compound & symmetry & system & method & remark & result \\
\hline
HfZrTiS6 & P3m1, #156 & -0.75% uniaxial strain along [11-20] & rVV10 & - & minimum optical phonon frequency ω$_{min}$ at the Γ point (imaginary modes negative) -83.74 cm-1 \\
NaAg3HfS4 & P-43m & +2.25% shear strain between [001] and [110] & DFT (PBEsol) & - & minimum optical phonon frequency ω$_{min}$ at the Γ point (imaginary modes negative) 42.23 cm-1; direction-averaged optical dielectric constant 5.266; directionally averaged long-wavelength refractive index 2.295 \\
Pb$_2$RhRuBa$_2$ & P$\bar{4}$m2 & - & hybrid DFT (HSE06) & - & minimum optical phonon frequency ω$_{min}$ at the Γ point (imaginary modes negative) 56.83 cm-1 \\
ZrHgCu$_2$Se$_2$Te$_2$ & Fmm2 & ε$_{biax}$ = -1% in the (100) plane & PET-OMat-S (machine-learned potential) & - & minimum optical phonon frequency ω$_{min}$ at the Γ point (imaginary modes negative) 29.66 cm-1 \\
GaCuNi$_2$ & P4/mmm & - & DFT (r2SCAN) & - & minimum optical phonon frequency ω$_{min}$ at the Γ point (imaginary modes negative) 157.7 cm-1 \\
SnSi$_6$C$_7$ & I$\bar{4}$m2 & - & GFN1-xTB (tight binding) & - & minimum optical phonon frequency ω$_{min}$ at the Γ point (imaginary modes negative) 101.4 cm-1 \\
PtAg$_5$ & Cmmm & in the Rh$_5$Pt lattice & DFT (PBEsol) & - & minimum optical phonon frequency ω$_{min}$ at the Γ point (imaginary modes negative) 140.1 cm-1 \\
Ru$_2$WNbTa$_2$ & Cmmm & uniaxially strained by +1.5% along [001] & DFT (r2SCAN) & - & minimum optical phonon frequency ω$_{min}$ at the Γ point (imaginary modes negative) 99.80 cm-1 \\
BiN$_2$F$_5$ & Immm & - & DFT (LDA) & doubtful: it relaxed to a cell whose proportions differ from the given one's by over 8% & minimum optical phonon frequency ω$_{min}$ at the Γ point (imaginary modes negative) -57.35 cm-1 \\
Ca$_4$Sr$_2$TeSe$_5$ & C2 & [100]–[010] shear strain: +3.38% & hybrid DFT (HSE06) & - & minimum optical phonon frequency ω$_{min}$ at the Γ point (imaginary modes negative) 81.65 cm-1 \\
Ga$_3$In$_3$Lu$_2$N$_8$ & P3m1 & in the Sc$_2$In$_3$Ga$_3$N$_8$ lattice & DFT (PBEsol) & - & minimum optical phonon frequency ω$_{min}$ at the Γ point (imaginary modes negative) 30.16 cm-1 \\
Pb3SnS4 & C2/m & +1.5% biaxial strain in the (001) plane & SevenNet-l3i5 (machine-learned potential) & - & minimum optical phonon frequency ω$_{min}$ at the Γ point (imaginary modes negative) -59.01 cm-1 \\
TiSeTe & P$\bar{3}$m1 & - & rev-vdW-DF2 & - & minimum optical phonon frequency ω$_{min}$ at the Γ point (imaginary modes negative) 34.56 cm-1 \\
MgZn4S5 & R3m & on the lattice of MgCd4S5 & DFT (PBEsol) & - & minimum optical phonon frequency ω$_{min}$ at the Γ point (imaginary modes negative) 45.00 cm-1 \\
GaInS$_2$ & P2$_1$/m & - & hybrid DFT (HSE06) & - & minimum optical phonon frequency ω$_{min}$ at the Γ point (imaginary modes negative) 37.02 cm-1 \\
MgMoSe4 & C2/c & +1.5% biaxial strain in the (010) plane & r²SCAN+rVV10 & - & minimum optical phonon frequency ω$_{min}$ at the Γ point (imaginary modes negative) -43.12 cm-1 \\
NiPtSe$_4$ & C2/m & in the PtNiS$_4$ lattice & r²SCAN+D3(BJ) & - & minimum optical phonon frequency ω$_{min}$ at the Γ point (imaginary modes negative) 93.58 cm-1 \\
ω-Zr & - & - & DFT (LDA) & - & minimum optical phonon frequency ω$_{min}$ at the Γ point (imaginary modes negative) 60.90 cm-1 \\
Hf2S & P63/mmc & +2.4% uniaxial strain along [11-20] & hybrid DFT (HSE06) & - & minimum optical phonon frequency ω$_{min}$ at the Γ point (imaginary modes negative) 80.02 cm-1 \\
Sc2InBN4 & R3m & - & DFT (r2SCAN) & - & minimum optical phonon frequency ω$_{min}$ at the Γ point (imaginary modes negative) -568.7 cm-1; direction-averaged optical dielectric constant 9.893; directionally averaged long-wavelength refractive index 3.145 \\
Ni$_2$ZrCd & P4/mmm & - & GAM & - & minimum optical phonon frequency ω$_{min}$ at the Γ point (imaginary modes negative) 113.5 cm-1 \\
LaRhH6 & R-3m & - & DFT (PBEsol) & - & minimum optical phonon frequency ω$_{min}$ at the Γ point (imaginary modes negative) 84.27 cm-1 \\
InCuAg$_2$ & P4/mmm & - & DFT (r2SCAN) & - & minimum optical phonon frequency ω$_{min}$ at the Γ point (imaginary modes negative) 72.83 cm-1 \\
Ru$_3$WGe$_4$ & R3 & - & DFT (PBEsol) & - & minimum optical phonon frequency ω$_{min}$ at the Γ point (imaginary modes negative) 99.24 cm-1 \\